DFT results

HSE06 gives the (001) surface of CaRuO3 (Pnma) (10.6 Å film) (remark: doubtful: the result may have an error that comes from the set-up or the analysis) a largest single-site spin moment (m_max) of 1.311 μ_B.

HSE12s gives a MnAg3S4(100) slab (I-42m) (8.4 Å film) a largest single-site spin moment (m_max) of 3.848 μ_B.

HSE06+D3 predicts that an atomically thin sheet of PbMn2I6 (C2/m) (2 layers) has a largest single-site spin moment (m_max) of 4.555 μ_B.

PBEsol gives a P-for-Se substitution (P_Se) in NaHSe (sodium hydroselenide) (Ama2) (1 in 16) (remark: doubtful: the result may have an error that comes from the set-up or the analysis) a largest single-site spin moment (m_max) of 0.118 μ_B.